Calculated properties

vacancy of O at the head-to-tail 90° domain wall on (011) in polar orthorhombic (Pca21) HfO2, a twin that exchanges b and c, by the operation (a,c,b), charge 0, defect at (0.25, 0.75, 0.75) of the non-polar parent's cell, 3-fold O site, one defect per 74 Å² of wall, wall moving with oxygen staying in its cation tetrahedron by r²SCAN+rVV10 (remark: not checked against measurements) -> activation energy for motion of an equal area of pristine domain wall 0.069 eV
a proton bound to O at the 180° domain wall on (11-20) in R3c LiNbO3, the Y wall, charge +1, defect at (0.25, 0.625, 0.875) of the non-polar parent's rhombohedral cell, one defect per 82 Å² of wall by r²SCAN on r²SCAN+rVV10 geometries (remark: not checked against measurements) -> activation energy for motion of an equal area of pristine domain wall 0.214 eV
Zr substituting for Hf at the 180° domain wall on (100) in ferroelectric orthorhombic (Pca2_1) HfO₂, no sign change of the tetragonal X2⁻ mode, polar layers in register, net charge 0, defect at fractional position (0.5, 0, 0.5) of the nonpolar parent, wall area 51 Å² per defect, wall migration by the shift-inside path (O stays in its cation tetrahedron) by LDA on r²SCAN+rVV10 geometries (remark: not checked against measurements; depends on the cell's width) -> activation energy for motion of an equal area of pristine domain wall 0.316 eV
Mg dopant on the Al sublattice at the (213̄0)-plane 180° domain wall in wurtzite AlN, stepped IDB* (a kink each 2½ cells), propagating through movement of those kinks, net defect charge -1, one defect in each 123 Å² of wall by HSE06 on r²SCAN+rVV10 geometries (remark: not checked against measurements) -> activation energy for motion of an equal area of pristine domain wall 1.497 eV
Y_Hf–V_O at the head-to-tail 90° (011) DW in o-Hf₀.₅Zr₀.₅O₂ (Pca21), a twin that exchanges b and c, by the operation (a,c,b), cations ordered in planes that alternate along a, charge +1, defect at (0, 0, 0) and (0.25, -0.25, -0.25) of the non-polar parent's cell, 3-fold O site, one defect per 75 Å² of wall, wall moving with oxygen staying in its cation tetrahedron by HSE06 on r²SCAN+rVV10 geometries (remark: not checked against measurements) -> activation energy for motion of an equal area of pristine domain wall 0.041 eV
Al_Zr + V_O complex at the (010)-plane 180° domain wall in Pca2₁ orthorhombic ZrO₂, X2^- mode changes sign across the DW, polar layers unshifted (locally Pbca), q = +1, pair at (0, 0, 0) and (0.25, -0.25, -0.25) in the nonpolar reference cell, O_3c site, 1 pair/54 Å² of DW, DW motion by O shifts across the cation plane by r²SCAN+rVV10 (remark: not checked against measurements) -> activation energy for motion of an equal area of pristine domain wall 0.656 eV
Fe_Ti at the 180° (100) domain wall in tetragonal PbTiO₃, a and b locked to those of SrTiO₃, defect with q = -1 at (0.5, 0.5, 0.5) (non-polar parent cell, fractional), A_wall = 65 Å² per defect, flat-wall switching path by r²SCAN on r²SCAN+rVV10 geometries (remark: not checked against measurements) -> activation energy for motion of an equal area of pristine domain wall 0.330 eV
La substituting for Hf at the 180° domain wall on (010) in ferroelectric orthorhombic (Pca2_1) HfO₂, with the tetragonal pattern kept and the polar layers in register, at -1% biaxial strain across the polar axis, charge -1, defect at (0, 0, 0) of the non-polar parent's cell, one defect per 53 Å² of wall, wall moving with oxygen staying in its cation tetrahedron by PBEsol on r²SCAN+rVV10 geometries (remark: not checked against measurements) -> activation energy for motion of an equal area of pristine domain wall 0.182 eV